DFT results

FeO24P6Ti3 (space group R3, no. 146) by r2SCAN+U → magnetic moment at the Fe site 4.07 μB